Al2AsSb (P3m1)
functional: PET-OMAD-S (machine-learned potential)
single-crystal elastic constant C44: 25.73 GPa
Poisson's ratio ν_H in the Hill approximation: 0.280
Vickers hardness H_V from an empirical formula: 4.436 GPa
polycrystalline P-wave velocity: 4.893 km s⁻¹
transverse sound velocity v_t of the polycrystalline aggregate: 2.705 km s⁻¹
Debye temperature from elastic constants: 303.2 K

trigonal ordered AlAs0.5P0.5 (P3m1), (11-20) face, slab thickness = 5.9 Å
functional: LDA
ionization potential (IP): 5.75 eV

Zn3InGaO6 (R3m)
functional: PBEsol
a-axis lattice constant: 3.289 Å
lattice parameter c: 41.37 Å

trigonal TaMoSSe3 (P3m1), As_S, substitution level 1/4
functional: rev-vdW-DF2
a-axis lattice constant: 3.361 Å
lattice parameter c: 12.65 Å
average distance from the dopant site to its 3 nearest neighbors: 2.557 Å
change in cell volume per atom: 0.096 %